SG4 run on BaHfAs₂O₈ (P3̄), Bi replacing As, 1 out of 6 finished: substitution energy = 3.36 eV
r2SCAN meta-GGA run on Ta₂CuAl₅ (P4/mmm), neutral Al-site vacancy (next to 6 Al, 2 Cu and 4 Ta), calculated in a cell of 32 atoms finished: average outward breathing displacement of the defect's nearest neighbours = -0.051 Å, maximum host-atom displacement = 0.256 Å
SG4 run on discandium carbide (P3̄m1), Ge replacing C, with 5.56% germanium finished: average DOS within approximately ±0.4 eV of the Fermi level = 0.849 states/eV per atom
DFT (PBEsol) run on (100)-oriented HfTi₄MoN₆ surface (C2/m), 13.6 Å thick layer finished: calculated band gap = 0.00 eV
HSE06 hybrid DFT run on AgZnIn (P3m1), neutral In-on-Zn antisite, 27-atom cell, from the pure elements (remark: doubtful: it includes the strain energy of another functional's geometry) finished: defect formation enthalpy ΔH_f = 0.04 eV
HSE12s run on Ga7SeN8 (Cm), far pair finished: calculated width of the largest electronic gap close to E_F = 1.839 eV, calculated occupied-unoccupied gap = 1.839 eV
HSE06 hybrid DFT run on Au₅Sn₄ (I4/m) finished: average DOS within approximately ±0.2 eV of the Fermi level = 0.353 states/eV per atom
r2SCAN+rVV10 run on Ni3Cu7 (C2/m), (110) surface, 10.2 Å film finished: surface energy = 2.45 J m⁻²